Q: What does LDA give for Ti2PdNiSi4 (space group Pm, no. 6)?
A: The average DOS within approximately ±0.2 eV of the Fermi level is 0.605 states/eV per atom.